Calculated properties

dissociative attachment of a free electron to InCl2Br (gas phase, products InClBr⁻ and Cl); B2GP-PLYP-D3(BJ)//ωB97X-D3(BJ) (remark: not checked against measurements); thermochemical threshold at 0 K: 0.24 eV
gas-phase ion-pair formation e⁻ + RhCp(PF3) → RhCp⁺ + PF3⁻ + e⁻; ωB97M-V//ωB97X-D3(BJ) (remark: not checked against measurements; a ground state's spin is unsure); thermochemical threshold at 0 K: 8.68 eV
dissociative attachment of a free electron to WOI (gas phase, products WI⁻ and O); CCSD(T)//ωB97X-D3(BJ) (remark: not checked against measurements; some of this molecule's thresholds have a large triples correction; a ground state's spin is unsure); thermochemical threshold at 0 K: 5.77 eV
gas-phase dissociative ionization e⁻ + HfMeF → HfF + CH3⁺ + 2 e⁻; CCSD(T)//ωB97X-D3(BJ) (remark: not checked against measurements; the spin-orbit correction may lower a closed shell slightly too much); thermochemical threshold at 0 K: 12.74 eV